| Formula | Space group | System | Functional | Remark | Result |
|---|---|---|---|---|---|
| InGaZnO4 | P2/m, no. 10 | Ir atom occupying a Ga lattice site (IrGa), Ga and Zn ordered in rows, charge +3, spin 1/2, about Cs symmetry, nucleus: Ir with 5 O at 1.79 to 2.04 Å, part of the defect and with the most spin | DD-PBE0 on HSE06 geometries | - | spin-up minus spin-down electron count in the atom's Voronoi cell 0.510 electrons |
| the reaction Si(CH3)(OC(CH3)(CHC(CH3)(O)))* → acac* + SiCH3* on Ir(111) | - | acac: acetylacetonate | rev-vdW-DF2 | this method missed its lab check | activation barrier relative to the adsorbed reactant 0.59 eV |
| gas-phase reaction ZnHF → ZnF + H | - | - | a collision-limit estimate on ωB97M(2)//PBE0-D3(BJ) | not checked against measurements | upper bound on log10(k∞/s⁻¹) at 200 °C -21.0; upper bound on log10(k∞/s⁻¹) at 300 °C -14.5; upper bound on log10(k∞/s⁻¹) at 400 °C -9.8 |
| zinc blende GaAs | F-43m, no. 216 | Be atom occupying a Ga lattice site (BeGa), using elemental reference phases for the atomic chemical potentials | HSE06 | not checked against measurements | defect formation enthalpy with the Fermi energy at midgap 0.35 eV; equilibrium charge state for a mid-gap Fermi level -1 e; formation energy at the VBM for charge state -1 1.03 eV |
| gas-phase dissociation Ru(EtCp)Me → Ru(EtCp) + CH3 | - | - | PBE0-D3(BJ)//ωB97X-D3(BJ) | not checked against measurements | ΔE_diss(0 K) 2.93 eV |
| F-loss channel forming SbCl⁻ in DEA to gaseous SbFCl | - | - | CCSD(T)//ωB97X-D3(BJ) | not checked against measurements | thermodynamic threshold energy at 0 K 2.84 eV |
| H at an interstitial site in amorphous In-Ga-Zn oxide (In:Ga:Zn = 4:2:3 at. ratio) | - | charge -1, hydroxyl O bonded to In at 2.14, 2.18 and 2.22 Å, next O at 1.48 Å from H | r²SCAN | a learned potential made the glass; this method's wavenumbers just missed their lab check | harmonic O–H bond-stretching wavenumber 2603 1/cm; O–H distance 1.020 angstrom; QB(H) 0.64 e |
| an isolated pair of neutral Ta and Ir atoms | - | lowest electronic state found, head-on collision, by centre-of-mass energy | scalar-relativistic r²SCAN | not checked against measurements; lacks spin-orbit coupling, which matters here | classical turning point at 1 eV 1.688 angstrom; classical turning point at 3 eV 1.651 angstrom; classical turning point at 10 eV 1.557 angstrom; classical turning point at 30 eV 1.410 angstrom; classical turning point at 100 eV 1.197 angstrom |
| substitutional yttrium at the Hf site in the 180° polarization domain wall lying on (010) in Pca2_1 Hf0.5Zr0.5O2 | - | with the tetragonal pattern kept and the polar layers in register, cations ordered in planes that alternate along c, at -2% biaxial strain across the polar axis, charge -1, defect at (0, 0, 0) of the non-polar parent's cell, one defect per 53 Å² of wall | PBEsol on r²SCAN+rVV10 geometries | not checked against measurements; the periodic cell distorts the wall's potential step; a lower state, in which the wall leaves or distant rows reverse, isn't counted; uncorrected for its images' field, which can attract the wall | defect-to-DW binding energy (positive means attraction) 0.330 eV |
| bare RuAl(110) | - | C atom (in C2H5Ga; bonded to 3 H and C) of reacted GaEt3 (split into C2H5Ga (on Al and Ru) and 2 × C2H5 (on Ru)), coverage 1.00 per nm² | RPBE ΔSCF on r²SCAN+rVV10 geometries | its lab check passed, but had no case like this; other products may be lower; the hole is probably overscreened in this small cell; a charge-transfer final state, so the main line may lie higher | C 1s XPS peak position on a Fermi-referenced binding-energy scale calibrated with one measured line 285.08 eV |
| Al_Ta substitutional defect in amorphous Ta4N | - | averaged over the different sites | RPBE on r²SCAN geometries | not checked against measurements; a learned potential made the glass | E_sub (vs. bulk Al and bulk Ta) 0.13 eV |
| Ru(0001), with a quarter layer of O in hcp hollows (2×2) | - | surface O atom (bonded to 3 Ru, and to Ti of the adsorbate; 0.3 Å above the adsorbate-free surface's top heavy atom; one of 2 alike) beside the adsorbed product of the step Ti(NMe2)4 → Ti(NMe2)3* + NMe2*, coverage 0.99 per nm² | RPBE ΔSCF on r²SCAN+rVV10 geometries | its lab check passed, but had no case like this; the product may have lower forms | O 1s XPS peak position on a Fermi-referenced binding-energy scale calibrated with one measured line 530.62 eV |
| amorphous Si3N4 with 4.3 NH2 and 4.3 NH per nm² | - | reaction [CHO2]* + Ru(EtCp)2 → EtCp* + [CHO2]Ru(EtCp) (Ru(EtCp)2 = bis(ethylcyclopentadienyl)ruthenium) at a full inhibitor layer of HCOOH (bound by HCOOH + NH2* → CHO2* + NH3; 4.3 per nm²), less one molecule per cell,, 1.16 nm² cell | r²SCAN+rVV10 | not checked against measurements; a higher saddle may lie on the way; from a constrained structure, not a true saddle; its edge-sharing tetrahedra may be unusually reactive; one patch of a glass that a learned potential made; the slab has a lower form | apparent activation energy relative to the separated reactants 3.23 eV |
| Si-N bond breaking in silicon nitride (modeled by the cluster Si(NH2)3-NHSiH3) by H2O with assistance from F⁻ in aqueous solution | - | explicit solvation by 3 further H2O, 1 mol dm⁻³ etchant, by an associative mechanism | ωB97M-V/SMD//B3LYP-D4 | this method missed its lab check | Gibbs free energy of the reactant complex relative to the separated reactants at 25 °C 22.9 kJ/mol; free energy of activation from the separated reactants to the first transition state at 25 °C (Si–O bond formation with 2 hydrogen transfers) 89.0 kJ/mol; relative Gibbs energy of intermediate 1 (adduct, 25 °C, separated reactants = 0) 19.6 kJ/mol; relative Gibbs energy of TS2 (hydrogen transfer, 25 °C, separated reactants as zero) 57.5 kJ/mol; second-intermediate free energy referenced to the free reactants (adduct, 25 °C) 55.5 kJ/mol; ΔG(INT3, adduct) vs. separated reactants at 25 °C 46.5 kJ/mol |
| gaseous C5F12 | - | name: perfluoropentane | ωB97X-D3(BJ) | - | zero-point energy 1.838 eV |
| Si(100)-(2×1):H,OH (one OH and one H per dimer, every OH on the same side of the row) after substituting Cl for 0.8 OH per nm² | - | in-plane supercell area: 1.18 nm2 | HSE06//r²SCAN+rVV10 | r2SCAN+rVV10 missed its lab check on level shifts | E_HOMO of the slab's top half (vs. vacuum level) -5.57 eV; LUMO energy of the top half of the slab with respect to the vacuum level -3.80 eV |
| the reaction Ir(C2H5)F5* → Ir(C2H4)F5* + H* on Al/Ir-terminated IrAl(110) | - | - | harmonic transition-state theory on RPBE//rev-vdW-DF2 | the path may rise further; only an estimate, as no saddle converged; further bonds break past the saddle | lg(k_fwd/s⁻¹) at 200 °C 5.7; lg(k_fwd/s⁻¹) at 300 °C 6.7; lg(k_fwd/s⁻¹) at 400 °C 7.4; log10 of the site-normalized backward rate constant in s⁻¹ at unit coverages, 300 °C 3.8 |
| the reaction SiH2Br* → SiH2* + Br* on Si-terminated tetragonal MoSi2(112) | - | - | rev-vdW-DF2 | this method missed its lab check | activation barrier relative to the adsorbed reactant 0.46 eV |
| yttrium-doped wurtzite GaN (33.3% of cation sites) | - | (0001) film, in-plane biaxial strain +2%, a single quasi-random Ga32Y16N48 configuration | LDA | the same calculation in r2SCAN+rVV10 missed its lab check | ε∞ perpendicular to c 6.58; high-frequency dielectric constant parallel to the c axis 6.58 |
| methyl-terminated amorphous SiO2 with residual OH (2.8 Si-CH3 and 1.4 OH per nm²), a model of SiOCH | - | (tert-butyl)phosphine adsorbed, 1.45 nm² periodic slab model | r²SCAN+rVV10 | not checked against measurements; one patch of a glass that a learned potential made; the slab may have a lower form | adsorption energy of the intact molecule, negative when bound -0.66 eV |
| hexagonal GeO2 | - | Li interstitial (Li(i)), at the chemical-potential limit giving the lowest formation energy, Δμ(Li) = -2.57 eV (elemental reference) | r²SCAN with HSE06 band edges | a lower state may be missing; not checked against measurements | formation energy at the VBM for charge state +1 -3.49 eV; defect formation enthalpy with the Fermi energy at midgap -0.75 eV |
| gas-phase electron-impact dissociative ionization SO2 + e⁻ → O⁺ + SO + 2e⁻ | - | - | ωB97M-V//ωB97X-D3(BJ) | not checked against measurements | thermodynamic threshold energy at 0 K 19.31 eV |
| WN | Pm-3m, no. 221 | migration of the H interstitial, rate-limiting transition state for 3D diffusion, H with 3 N and 3 W neighbors | r²SCAN | - | shortest hydrogen-nitrogen distance 1.74 angstrom; shortest hydrogen-tungsten distance 1.94 angstrom; separation of the hydrogen atom from the closest ideal H-neighboring nitrogen lattice site 1.71 angstrom; jump length of H 3.14 angstrom |
| the aqueous cleavage of the Si-N bond of Si(OH)2F-NHSiH3 (a cluster model of silicon nitride) by HF with H3O⁺ | - | 3 further explicit waters, etchant at 1 mol/L, its parts already together, associative path | r²SCAN-D4/SMD//B3LYP-D4 | this method missed its lab check; the change with temperature is unreliable; ωB97M-V's Si-N barriers are far below those from measured etch rates | log10 of the Eyring rate constant per bond (s⁻¹) at 80 °C and 1 M preassociated etchant 5.9 |